{"compound": "Ge(111), with one H on each top Ge atom", "system": "C atom (in C3H9Si; bonded to 3 H and Si; one of 3 alike) of the adsorbed product of the step Ge-H* + SiMe3(NMe2) → Ge-SiMe3* + HNMe2, coverage 0.80 per nm²", "method": "HSE06 ΔSCF on r2SCAN+rVV10 geometries", "remark": "not checked against measurements; the product may have lower forms", "XPS chemical shift of C 1s with respect to C bonded to 3 H and one Si in gaseous (dimethylamino)trimethylsilane [eV]": -0.97}
{"compound": "antipolar orthorhombic (Pbca) ZrO2 with Zn on 3.12% of the cation sites and compensating vacancies on 1.56% of the O sites", "system": "clamped to the polar phase's (001) plane at +2% biaxial strain, in its own lowest orientation, one quasi-random Zr31ZnO63 cell", "method": "GGA-PBEsol", "remark": "not checked against measurements", "shortest edge length of the pseudo-cubic unit cell [Å]": 4.941, "middle pseudocubic lattice parameter [Å]": 5.150, "longest cell edge in the pseudocubic setting [Å]": 5.356}
{"compound": "a-GaZnO (Ga:Zn = 1:2)", "system": "O atom (bonded to 1 Ga and 2 Zn; to 2 Ga and 1 Zn without the defect; 3.71 Å from the defect) at interstitial H (charge -1; as a hydroxyl; nearest metals Zn at 2.3 Å, Zn at 2.4 Å, Zn at 2.4 Å, Zn at 2.7 Å and Ga at 2.9 Å)", "method": "LAK on r2SCAN geometries", "remark": "such values missed their lab check; a learned potential made the glass; it may ionize in a larger cell; metals trap two of the electrons, and in HSE06 such forms are almost never as stable as charge +1; includes a lasting rearrangement of the glass", "¹⁷O NMR quadrupolar coupling parameter C_Q [MHz]": 4.47}
{"compound": "a-InZnO (In:Zn = 2:1)", "system": "O atom (bonded to 2 In and 2 Zn at 1.97 to 2.23 Å), quenched sample no. 3, free of defects", "method": "r²SCAN", "remark": "such values missed their lab check; a learned potential made the glass", "¹⁷O NMR quadrupolar coupling parameter C_Q [MHz]": -0.76, "EFG asymmetry parameter η": 0.12}
{"compound": "Al0.25Ga0.75N grown pseudomorphically on GaN(0001)", "system": "N vacancy (charge -1; 6.2 Å into the GaN from the interface at the N face (000-1) of GaN; nearest its centre are Ga at 1.8 Å, Ga at 1.8 Å and Ga at 1.8 Å) in a stack", "method": "PBEsol on HSE06 geometries", "remark": "atoms' shifts narrowly missed their lab check; one small model of the interface; the alloy is an ordered stand-in", "defect-induced initial-state N 1s CLS of a single atom at 3.4 Å from the centre of the defect [eV]": -0.60}
{"compound": "reaction Ru(Me-amd)2(CO)2* → Ru(Me-amd)2(CO)* + CO* on Al-terminated RuAl(100) precovered with 1.9 CH3CH(CH2)CH3 per nm²", "system": "1.61 nm² cell, Me-amd: N,N'-dimethylacetamidinate", "method": "rev-vdW-DF2", "remark": "this method missed its lab check on clean surfaces' barriers; the saddle has no imaginary mode on a rigid slab; DFT didn't follow the whole path; it binds differently on the clean surface", "TS energy shift, covered minus clean surface, gas-referenced [eV]": -0.77}
{"compound": "monoclinic ordered Sc0.125Al0.875N", "space_group": "Cm", "system": "point defect Ir_Al, atomically ordered alloy, substitution at the 2a Wyckoff site, 4 neighbouring N atoms, average site–N distance 1.91 Å", "method": "r²SCAN", "remark": "the spin is unsure", "Ir local moment for q = +3 (PAW sphere) [μB]": 0.42, "Ir local moment for q = +1 (PAW sphere) [μB]": 0.52, "Ir local moment for q = -2 (PAW sphere) [μB]": 1.15, "Ir local moment for q = -3 (PAW sphere) [μB]": 0.53}
{"compound": "gaseous SbCl2(NiPr2)", "system": "name: dichloro(diisopropylamido)antimony", "method": "binary-encounter-Bethe (BEB) theory on Hartree-Fock orbitals with an ωB97M-V threshold", "remark": "this method missed its lab check", "maximum total EI cross section [Å²]": 27.6}
{"compound": "Al(CH3)3 adsorbed on Al-terminated θ-CuAl2(001) precovered with 2.2 Me-amd per nm²", "system": "1.83 nm² cell, Me-amd: N,N'-dimethylacetamidinate", "method": "rev-vdW-DF2", "remark": "the layer has a lower arrangement that the search missed", "sum of net atomic Bader charges over the adsorbate [e]": -0.25, "ΔWF on adsorption [eV]": 0.33, "highest unscaled harmonic adsorbate frequency ω_max [cm-1]": 3014}
{"compound": "wurtzite ZnO", "system": "point defect S_O, charge +1, spin 1/2, about C1 symmetry, nucleus: Zn with 3 O at 1.93 to 1.94 Å and 1 S at 2.28 Å, 2.28 Å from the atom with the most spin, the higher in isotropic coupling's size of 2 such", "method": "PBEsol on HSE06 geometries", "remark": "this charge is never the stable one; not fully relaxed; probably depends on the cell's size; sensitive to the k-mesh; the isotropic part lacks core polarization", "⁶⁷Zn Fermi contact parameter a [MHz]": -5.45, "b(⁶⁷Zn) (hyperfine convention A∥ = a + 2b) [MHz]": 1.55}
{"compound": "HCOOH(ads) → COOH(ads) + H(ads) on Ru(0001) at a CH2CHCH2 precoverage of 2.9 nm⁻²", "system": "slab area 1.02 × 10⁻¹⁴ cm² per cell", "method": "RPBE//rev-vdW-DF2", "remark": "not checked against measurements", "reaction energy for separately adsorbed reactants and products [eV]": -0.24}
{"compound": "amorphous In-Ga-Zn oxide (In:Ga:Zn = 2:3:1)", "system": "Ga atom (neighbours O at 1.83, 1.84 and 1.88 Å; H at 1.62 Å; nearest metal Ga at 3.02 Å; 1.62 Å from the defect) at an O vacancy holding one H (charge +1; as H on metal; the missing O was bonded to 1 In and 2 Ga; nearest metals Ga at 1.8 Å, In at 1.9 Å, Ga at 2.8 Å, Ga at 3.3 Å and Ga at 3.4 Å)", "method": "LAK ΔSCF on r2SCAN geometries", "remark": "not checked against measurements; a learned potential made the glass; without the cell's charged background, about 0.2 eV higher per unit of positive charge", "Ga 2p core-level binding energy shift relative to the Ga average in the defect-free film [eV]": 0.36}
{"compound": "a-InZnO (In:Zn = 1:5)", "system": "Zn atom (with a share of the trapped electrons; neighbours O at 1.95 and 1.97 Å; nearest metal Zn at 2.36 Å; 2.09 Å from the defect) at an O vacancy (charge 0; the missing O was bonded to 1 In and 3 Zn; nearest metals Zn at 1.6 Å, Zn at 2.1 Å, Zn at 2.3 Å, In at 2.6 Å and Zn at 3.3 Å)", "method": "r²SCAN", "remark": "not checked against measurements; a learned potential made the glass; with the core hole its sign may differ", "initial-state Zn 1s core-level shift (CLS) from the mean Zn binding energy in the defect-free film [eV]": 1.18, "initial-state chemical shift of the Zn 1s XPS binding energy from the same atom's defect-free value [eV]": 0.67}
{"compound": "gas-phase dissociative ionization e⁻ + Ni(OH)(hfac) → Ni(OH)⁺ + hfac + 2 e⁻", "system": "hfac: hexafluoroacetylacetonato", "method": "B2GP-PLYP-D3(BJ)//ωB97X-D3(BJ)", "remark": "not checked against measurements", "thermochemical threshold Eth(0 K) [eV]": 13.01}
{"compound": "TS of the ligand exchange RuH(O)F3(g) + BH3(g) → RuH2(O)F2(g) + BH2F(g)", "system": "reaction path with spin multiplicity 1", "method": "ωB97X-D3(BJ)", "r(B–F) for the bond being formed [Å]": 2.18, "MBO of the forming B–F bond": 0.10}
{"compound": "wurtzite GaN", "system": "Li_Ga–Sc_Ga center, charge 0, spin 1, about Cs symmetry, nucleus: Ga with 4 N at 1.93 to 1.94 Å, 1.94 Å from the atom with the most spin, mean of 2 alike", "method": "HSE", "⁶⁹Ga nuclear quadrupole coupling eQV_zz/h [MHz]": 13.0, "EFG asymmetry parameter η": 0.12, "Voronoi spin population of the atom [electrons]": -0.007, "site-projected net spin of s character (PAW sphere) [electrons]": -0.006, "PAW-sphere p spin population of the atom [electrons]": -0.010, "d contribution to the site's PAW-sphere spin magnetisation [electrons]": 0.009}
{"compound": "substitutionally Ta-doped MgZnO2 (Pmc21, 6.25% of Mg sites, 1.3×10²¹ cm⁻³)", "system": "ordered alloy, periodic array of neutral dopants, at the undoped r2SCAN lattice, site symmetry 1, no spin-orbit coupling", "method": "TASK on r2SCAN geometries", "remark": "the same calculation in HSE06 missed its lab check; another form is close in energy, and other methods may prefer it", "calculated bandgap shift upon doping, measured between the host-like band edges [eV]": 0.284}
{"compound": "5-coordinated surface site of GaF3 (01-12)", "system": "reaction Ga(acnac)* + 2 F* → Ga vacancy + GaF2(acnac)(g) (acnac = 4-iminopent-2-en-2-olate) at a top Ga atom (originally bonded to 5 F), periodic surface cell, 2.01 nm² in area", "method": "RPBE//r2SCAN+rVV10", "remark": "not checked against measurements", "E_des of the etch product [eV]": 1.74}
{"compound": "the gas-phase protolysis Ti(CH3)2Cp2 + CH3OH → Ti(CH3O)(CH3)Cp2 + CH4", "method": "ωB97X-D3(BJ)", "first reactant's reacting Ti–C bond length [Å]": 2.14, "MBO of the reacting Ti–C bond in reactant 1": 1.11, "Hirshfeld stockholder charge of the first reactant's titanium atom [e]": 0.34, "bond distance d(H–O) (reactant 2, reacting bond) [Å]": 0.96, "H–O Mayer bond order in the second reactant (reacting bond)": 0.98}
{"compound": "bixbyite In2O3", "system": "vanadium substitutional on indium, charge +1, spin 1/2, on the In site with 6 O at a mean 2.19 Å, about C2 symmetry, nucleus: O with 1 V at 1.92 Å and 3 In at 2.26 to 2.31 Å, 1.92 Å from the atom with the most spin, mean of 2 alike", "method": "r2SCAN on HSE06 geometries", "¹⁷O quadrupole coupling constant [MHz]": 2.34, "Voronoi spin population of the atom [electrons]": 0.012}
{"compound": "zinc-blende CdTe", "space_group": "F-43m", "system": "point defect C_Cd", "method": "r2SCAN+rVV10", "unpaired electron count at charge +2": 0.0, "unpaired electron count at charge +1": 1, "unpaired electron count at charge 0": 0.0, "C local moment for q = +1 (PAW sphere) [μB]": 0.14}
{"compound": "the reaction CH3N* → CH3* + N* on Al-terminated Ni2Al3(10-11)", "method": "optB88-vdW//rev-vdW-DF2", "remark": "the same calculation in rev-vdW-DF2 missed its lab check", "activation barrier relative to the adsorbed reactant [eV]": 1.48}
{"compound": "diamond cubic Si", "space_group": "Fd-3m", "system": "Se on Si's site next to interstitial Ni, charge +1, spin 1/2, about Cs symmetry, nucleus: Ni with 5 Si at 2.31 to 2.41 Å and 1 Se at 2.43 Å, part of the defect, 4.6 Å from the atom with the most spin", "method": "DD-PBE0 on HSE06 geometries", "remark": "probably depends on the cell's size", "Voronoi spin population of the atom [electrons]": 0.077}
{"compound": "aqueous H2O2/HF oxidation of the Si-H bond, with Si(SiH3)(OH)2-H as a cluster model of silicon", "system": "nonconcerted oxidation, 3 additional explicit H₂O, 1 M preformed etchant complex", "method": "ωB97M-V/C-PCM//B3LYP-D4", "remark": "this method missed its lab check; probably too high, as this functional overestimates saddles with a long O-O bond", "activation free energy at 25 °C (largest rise from the reactants or any earlier minimum) [kJ mol⁻¹]": 112.7, "log10 of the pseudo-first-order Eyring rate constant per bond in s⁻¹ at 25 °C and 1 mol/L preassociated etchant": -7.0}